Calculations on Cu3Mg2SbO6 in C2/m with r²SCAN yield a formation energy of -1.70 eV per atom.
With HSE06+D3, we obtain for chalcopyrite CuGaSe2 a formation energy of -0.59 eV per atom. Measurements on it find a formation enthalpy of -316.6 kJ/mol.
Calculations on tetragonal KIn3S4 in I422, no. 97 with r²SCAN+rVV10 yield a formation energy of -0.86 eV per atom.
Calculations on orthorhombic Ta3BBi in Cmcm, no. 63 (no spin) with r²SCAN+rVV10 yield a formation energy of -0.31 eV per atom.
Calculations on tetragonal Li2MgOF2 in I4/mmm, no. 139 with r²SCAN yield a formation energy of -3.09 eV per atom.
With r²SCAN+rVV10, we obtain for orthorhombic NaTh4Co4 in Pmmn, no. 59 a formation energy of -0.09 eV per atom.
Calculations on rhombohedral Sc2NBr2 in R-3m, no. 166 with rev-vdW-DF2 yield a formation energy of -1.84 eV per atom.
Calculations on hexagonal BaPtAu in P6_3/mmc, no. 194 with r²SCAN+rVV10 yield a formation energy of -0.70 eV per atom.